Computed values

With r2SCAN+U shifted to the HSE06 gap, we obtain for the titanium niobium fluoride TiNbF₆ (space group I4/mmm) a n∞ of 1.92, an electronic contribution to the dielectric constant of 3.67, a real part of the complex refractive index at 589 nm of 3.66, a photon energy hν at the 1 per micron onset of direct absorption of 2.14 eV, a calculated absorption onset relative to the band gap of 0.08 eV and a photon energy hν at the 10 per micron onset of direct absorption of 2.16 eV.
With r²SCAN, we obtain for dizirconium silicide (space group I4/mmm) an abs. cross section per particle volume (small sphere in water, 400–700 nm) of 15 μm²/μm³ and an abs. cross section per particle volume (small sphere in water, 700–1350 nm) of 5.1 μm²/μm³.
With r²SCAN, we obtain for the Pd-Cu-Zn compound Pd₃CuZn₄ (space group P4/mmm) an interband imaginary permittivity ε″ at 0.5 eV of 65, an interband imaginary permittivity ε″ at 0.75 eV of 51, an interband imaginary permittivity ε″ at 1 eV of 26, an interband imaginary permittivity ε″ at 1.25 eV of 18, an interband imaginary permittivity ε″ at 1.5 eV of 12 and an interband imaginary permittivity ε″ at 2 eV of 7.3.
Calculations on the lutetium ruthenium boride LuRuB₄ (space group Pbam) with r²SCAN yield a per-atom electron population of the occupied Lu(5d) states of 2.1, a centre of gravity of the occupied Lu 5d states with respect to the Fermi energy of -4.65 eV, a per-atom electron population of the occupied Lu(4f) states of 14, a centre of gravity of the occupied Lu 4f states with respect to the Fermi energy of -4.67 eV, a per-atom electron population of the occupied Ru(4d) states of 7.0 and a centre of gravity of the occupied Ru 4d states with respect to the Fermi energy of -3.50 eV.
With r2SCAN+rVV10, we obtain for rhenium sulfide selenide (space group P1̄) a mn* at 23° to the bc-plane normal of 0.50 m_0, an effective mass of electrons at an angle of 19° to the crystallographic b axis of 0.59 m_0 and a me* at 19° from the ab-plane normal of 6.1 m_0.
With r²SCAN, we obtain for the Ho-Co-Cd compound Ho₄CoCd (space group F4̄3m) a shear modulus of 26.9 GPa, a Young's modulus E of 70.7 GPa, a Poisson ratio (ν) of 0.31, a D_calc of 9.46 g/cm^3, a bulk modulus under hydrostatic loading of 62.4 GPa and an elastic anisotropy (universal index) of 0.00.
With HSE, we obtain for As₂GeLa₄S (space group P2/m) a calculated energy band gap of 0.00 eV.
With r²SCAN, we obtain for the Ta-Mn-Co-Ir compound TaMnCoIr (space group Pmmm) an optical reflectivity R at 450 nm of 53 %, an optical reflectivity R at 550 nm of 49 %, an optical reflectivity R at 633 nm of 49 % and an optical reflectivity R at 650 nm of 49 %.
With r²SCAN, we obtain for the Y-Ni-Cu-Sn compound YNi₄CuSn₂ (space group R3̄m) a CIE L* of 80, a CIE a* of -4, a CIELAB b* of 8 and a CIELAB chroma C* of 8.
Calculations on Rh5PdAl6 (space group Immm) with r²SCAN yield a per-atom electron population of the occupied Rh(4d) states of 8.5, a centre of gravity of the occupied Rh 4d states with respect to the Fermi energy of -3.52 eV, a per-atom electron population of the occupied Pd(4d) states of 9.3, a centre of gravity of the occupied Pd 4d states with respect to the Fermi energy of -4.58 eV, a per-atom electron population of the occupied Al(3p) states of 2.1 and a centre of gravity of the occupied Al 3p states with respect to the Fermi energy of -4.81 eV.
With r2SCAN shifted to the HSE06 gap, we obtain for Cl₂GdLaO₂ (space group P4mm) a n(E ⊥ c) at 589 nm of 2.01 and a refractive index for 589 nm light polarised parallel to the c-axis of 1.98.
With r2SCAN+U, we obtain for CoGe₂O₇Sr₂ (space group P4̄2₁m) an energy separation to the next valence band of the same spin of 0.27 eV.
Calculations on monoclinic potassium chromium trifluoride with r2SCAN+U yield a C11 of 114 GPa, a C12 of 45.5 GPa, a C13 of 31.3 GPa, a C22 of 89.7 GPa, a C23 of 33.9 GPa and a C33 of 81.3 GPa.
Calculations on the 193Ir Mössbauer spectrum of La3Ir7Zn2 (space group R-3m) with r²SCAN yield an average Mössbauer isomer shift (IS) referenced to iridium metal of 0.82 mm/s.
With HSE, we obtain for La₃PTe₂ (space group Immm) a calculated energy band gap of 0.00 eV.
Calculations on La7YCo3 (space group P3m1) with r²SCAN yield a formation energy of 0.05 eV atom⁻¹.
Calculations on the zirconium molybdenum telluride Zr₆MoTe₂ (space group P6̄2m) with r²SCAN yield an interband imaginary permittivity ε″ at 3 eV of 17 and an interband imaginary permittivity ε″ at 5 eV of 8.2.
Calculations on As₃Os₂P (space group Pm) with r²SCAN yield a per-atom electron population of the occupied P(3p) states of 3.3 and a centroid of the occupied P 3p PDOS (E_VBM = 0) of -3.91 eV.
Calculations on BaSrIn6 (space group P-6m2) with r²SCAN yield a NN In–In separation of 3.12 Å, a nearest-neighbour Sr–In distance of 3.50 Å and a nearest-neighbour Ba–In distance of 3.54 Å.
Calculations on the sodium promethium bromide NaPmBr₄ (space group P2/m) with r2SCAN+rVV10 (remark: 4f levels left out) yield a distance to the convex hull of 60 meV/atom and a D_calc of 4.13 g/cm^3.
With r²SCAN, we obtain for the chromium nickel arsenide CrNiAs₂ (space group Pnnm) a per-atom electron population of the occupied Cr(3d) states of 5.0, a centre of gravity of the occupied Cr 3d states with respect to the Fermi energy of -2.34 eV, a per-atom electron population of the occupied Ni(3d) states of 8.8, a centre of gravity of the occupied Ni 3d states with respect to the Fermi energy of -2.24 eV, a per-atom electron population of the occupied As(4s) states of 1.7 and a centre of gravity of the occupied As 4s states with respect to the Fermi energy of -11.52 eV.
Calculations on the cesium gold tin sulfide CsAuSnS₃ (space group C2/m) with HSE yield a calculated energy band gap of 2.52 eV.
Calculations on AlI2Cl (space group Cm) with r2SCAN+rVV10 shifted to the HSE06 gap yield a n∞ of 1.91, an electronic contribution to the dielectric constant of 3.64, a real part of the complex refractive index at 589 nm of 1.96, a birefringence in the long-wavelength limit of 0.091, a Δn(589 nm) of 0.104 and an Abbe number Vd of 24.
With r²SCAN, we obtain for the In-Ga-Bi compound In₅Ga₄Bi₂ (space group C2/m) a width of the energy range where the principal components of Re ε differ in sign of 0.00 eV and an avg. Im ε_inter for λ from 800 to 2500 nm of 76.